First-principles data

Compound & System & Method & Remark & Segregation-induced change in GB specific resistance [fΩ m²] & Areal resistance [fΩ m²] & Electron reflection coefficient R (mean) [%] & Landauer G/A [×10¹⁵ S/m²] \\
\hline
P at the Σ3 (112)[1-10] symmetric tilt grain boundary in fcc Cu & substituting for Cu, 1.6 solute atoms per nm² & r2SCAN + Landauer transport & this method missed its lab check on pure metals' clean boundaries; may not be converged & 0.167 & 0.272 & 23.5 & 0.8629 \\
C at the (20-21)[1-210] symmetric tilt grain boundary in hcp Ru & interstitial, 4.18 solute atoms per nm² & LAK + Landauer transport & the same calculation in r2SCAN missed its lab check on pure metals' clean boundaries; may not be converged & 0.050 & 0.516 & 43.8 & 0.8476 \\